First-principles data

We ran DFT-HSE06 on ordered Rb0.5K0.5CuC2 [P-4m2] (remark: doubtful) and found that its hole effective mass mh* harmonically averaged over directions is 1.274 m_e.